First-principles data

* ZrTiO4 (space group C2), +1.5% biaxial strain in the (001) plane: PET-MAD-S 1.6 (machine-learned potential) energy relative to the unstrained cell 3.855 meV/atom, mean in-plane stress, positive in tension 3.105 GPa
* Na₂ZnSiS₂Se₂ (space group Fmm2), biaxial ε∥ = +2.4%, (010) plane: r2SCAN energy relative to the unstrained cell 7.856 meV/atom, mean in-plane stress, positive in tension 2.081 GPa
* indium phosphide, biaxial ε∥ = -2.25%, (110) plane: LDA energy relative to the unstrained cell 10.75 meV/atom, mean in-plane stress, positive in tension -3.089 GPa
* CsKPdCl₄ (space group Pmmm), biaxial ε∥ = +3%, (001) plane: PBEsol energy relative to the unstrained cell 4.273 meV/atom, mean in-plane stress, positive in tension 0.666 GPa
* CdZnHg₂STe₃ (space group Amm2), biaxial ε∥ = -2.4%, (001) plane: rev-vdW-DF2 energy relative to the unstrained cell 4.748 meV/atom, mean in-plane stress, positive in tension -1.057 GPa
* scheelite-type CaMoO4 (space group I41/a), +1% uniaxial strain along [001]: r²SCAN+rVV10 energy relative to the unstrained cell 0.342 meV/atom, uniaxial stress, positive in tension 1.131 GPa
* CdZn₅SSe₅ (space group Cm), shear strain of +3.6% between the [001] and [010] directions: PBEsol energy relative to the unstrained cell 2.107 meV/atom, shear stress 0.828 GPa
* Sc₂AlN₃ (space group Immm), ε_[001] = -0.5%, uniaxial: PET-MAD-S 1.6+D3(BJ) (machine-learned potential) energy relative to the unstrained cell 0.352 meV/atom, uniaxial stress, positive in tension -2.269 GPa
* cadmoselite (cadmium selenide), -2.25% [11-20] uniaxial strain, lateral dimensions fixed: optB86b-vdW energy relative to the unstrained cell 3.222 meV/atom, uniaxial stress, positive in tension -1.544 GPa
* zinc-blende CdS (space group F-43m), +2% uniaxial strain along [110]: PET-OMAD-S (machine-learned potential) energy relative to the unstrained cell 1.443 meV/atom, uniaxial stress, positive in tension 0.941 GPa
* InAlSb₂ (space group P3m1), (11-20) plane strained biaxially by +4.5%, remaining dimensions unchanged: r2SCAN energy relative to the unstrained cell 44.00 meV/atom, mean in-plane stress, positive in tension 4.388 GPa
* Pd₃Cu₅ (space group Cmmm), ε_[001] = +2.4%, uniaxial: SevenNet-0 (machine-learned potential) (remark: doubtful: it relaxed to a cell whose proportions differ from the given one's by over 8%) energy relative to the unstrained cell 1.920 meV/atom, uniaxial stress, positive in tension 1.955 GPa
* Mo₃S₃Se₂Te (space group Cm), biaxial ε∥ = -0.75%, (001) plane: MACE-MPA-0+D3(BJ) (machine-learned potential) energy relative to the unstrained cell 1.699 meV/atom, mean in-plane stress, positive in tension -1.869 GPa
* In₂GaTeSe₂ (space group P3m1), ε_[11-20] = +0.8%, uniaxial: PET-OMAD-S+D3(BJ) (machine-learned potential) energy relative to the unstrained cell 0.228 meV/atom, uniaxial stress, positive in tension 0.390 GPa
* hafnium titanate (space group I4₁md), ε_[001] = +2.4%, uniaxial: r2SCAN energy relative to the unstrained cell 7.909 meV/atom, uniaxial stress, positive in tension 9.061 GPa
* In₂P₂S₂Te₅Se (space group P1), ε_[010] = -0.5%, uniaxial: r2SCAN energy relative to the unstrained cell 0.066 meV/atom, uniaxial stress, positive in tension -0.133 GPa